Simulation summary

Calculations on CuCdAlTe3 (Cm) with derived from a search for surface states (r2SCAN) yield a surface-to-bulk band gap ratio (semilocal DFT) of 100 %.
With r2SCAN, we obtain for InGa2AlO6 (P-1) a volume of 11.1 Å³/atom.
Calculations on the (112) surface of W2B (I4/mcm) with r2SCAN yield a vacuum work function of 4.21 eV.
Calculations on Ag2HgSiTe4(1 0 0) surface (I-4) with r2SCAN+rVV10 yield a γ_surf of 0.42 J/m2.